Calculated properties

| Formula | Theory | Result |
|---|---|---|
| TiC on 2.1 nm HfO2 and 0.5 nm SiO2, oxygen plane with 3 vacant, contact plane with 4 vacant, second plane with 4 N | DFT (PBEsol) | interfacial work of separation 10.5 J/m2 |
| TiN/HfO$_2$(2.61 nm)/SiO$_2$(0.4 nm) MOS structure whose oxygen and contact planes respectively contain 2 N and 4 Ir | PBEsol rigid separation | interfacial work of separation 5.12 J/m2 |
| Sc$_3$Si$_5$/Si (1/3 Al in plane 1, doping 3 × 10²⁰ cm⁻³) | LDA | interfacial work of separation 2.92 J/m2; energy depth of E$_F$ within the slab's own electronic bands 0.00 eV; log10 of the n-type specific contact resistivity -9.21 Ω cm²; base-10 logarithm of the contact resistivity to p-type material -8.90 Ω cm² |